DFT results

AgSc$_4$Zr [P4/mmm], (110)-oriented surface, 9.0 Å thick layer by r²SCAN -> electronic density of states near the Fermi level (within about 0.2 eV) 1.583 states/eV per atom
Ga$_2$MnPd$_3$ [P4/mmm], (110)-oriented surface, 6.6 Å thick layer by HSE (remark: doubtful) -> electronic density of states near the Fermi level (within about 0.2 eV) 0.305 states/eV per atom
MnPRb [P4/nmm], (100)-oriented surface, 13.4 Å thick layer by HSE12s -> electronic density of states near the Fermi level (within about 0.2 eV) 0.341 states/eV per atom, electron spin polarization in an energy window around E$_F$ -6.51 %, largest local magnetic moment (spin contribution) 4.170 μ_B
Al$_4$CoIr$_5$, film, in (110) orientation,, with a thickness of about 8 Å by HSE -> electronic density of states near the Fermi level (within about 0.2 eV) 0.299 states/eV per atom, largest local magnetic moment (spin contribution) 2.532 μ_B